Simulation summary

Calculations on La2RhTe [P21/m] with r2SCAN+rVV10 yield a CIELAB lightness L* of 68, a color coordinate a* of 1, a CIE 1976 b* coordinate of -3 and a C* of 4.